Simulation summary

Compound; Case; Functional; Remark; Magnitude of the vacuum potential step across the slab [eV]
freestanding anatase (I41/amd) TiO2 (100) slab with 8 cation layers; 2×1 slab, coverage of 7 HF per 72 Å² on each face; LDA on r2SCAN+rVV10 geometries; "not checked against measurements; some molecules are loosely bound and turn easily; sensitive to the arrangement of H"; 0.00
freestanding Hf0.5Zr0.5O2 membrane with (101) faces and 5 cation layers, derived from the tetragonal P42/nmc polymorph; indexed with a = 3.6 Å, b = 3.6 Å, c = 5.2 Å, alternating Hf/Zr layers, coverage of 5 H2O per 45 Å² surface cell on each side; r2SCAN on r2SCAN+rVV10 geometries; "not checked against measurements; some molecules are loosely bound and turn easily; sensitive to the arrangement of H"; 0.89
a free-standing (010) film of 6 cation layers cut from antipolar orthorhombic (Pbca) HfO2; indexed on a 10.0 × 5.2 × 5.0 Å cell, with 5 H2O taken up on each face per 50 Å² cell; LDA on r2SCAN+rVV10 geometries; "not checked against measurements; some molecules are loosely bound and turn easily; sensitive to the arrangement of H"; 0.00
unsupported 5-cation-layer ZrO2 (111) slab cleaved from the cubic Fm-3m phase; 4 H2O adsorbed on each surface per 45 Å² cell; r2SCAN on r2SCAN+rVV10 geometries; "not checked against measurements; the film left that phase as it relaxed, and what it became depends on the search; sensitive to the arrangement of H"; 0.00
12-cation-layer α-Al2O3(10-10) slab (corundum, R-3c) in vacuum; top and bottom surfaces each with 6 HF added per 62 Å², Miller indices of the 4.8 × 4.8 × 13.0 Å cell; r2SCAN+rVV10; "not checked against measurements; sensitive to the arrangement of H"; 0.00